Crystal, Symmetry, System, Functional, Result
cubic AgAuPdSn(110) surface, F-43m, 18.4 Å thick film, HISS, calculated E_gap 0.00 eV
orthorhombic Pd4Ni2Ge2Si, Amm2, "neutral V_{Si}, 36-atom host supercell", HSEsol, N(E) within ~0.4 eV of EF 0.271 states/eV per atom